Computed values

According to AM05, AlNbO4 [Cmmm] (remark: doubtful: it includes the strain energy of another functional's geometry) has an energy difference ΔE with respect to the I-4m2 phase of -4.40 meV atom⁻¹.